## L12 CrNi3 [Pm-3m]
r2SCAN meta-GGA results
remark: without LO-TO splitting
maximum zone-center phonon frequency (no LO-TO splitting): 290 cm⁻¹

## Hf3N4 [R-3m]
PET-OMAD-S (machine-learned potential) results
remark: without LO-TO splitting
maximum zone-center phonon frequency (no LO-TO splitting): 729 cm⁻¹